First-principles data

At the r²SCAN+rVV10 level, substitutional lead on the aluminum site (Pb_Al) in InAlTe3 (space group R3m) (1 in 7) (remark: doubtful: the result may have an error that comes from the set-up or the analysis) shows an electronic DOS in a window of about ±0.4 eV centered on the Fermi energy of 0.329 states/eV per atom. At the DFT-r2SCAN level, a neutral missing aluminum atom (v_Al) (site 2 of 2) in NbPt12Al3 (space group P4/mmm) (32-atom cell) shows a mean outward displacement of first-shell atoms from the defect site of -0.024 angstrom and a largest displacement magnitude among host-lattice atoms of 0.143 angstrom.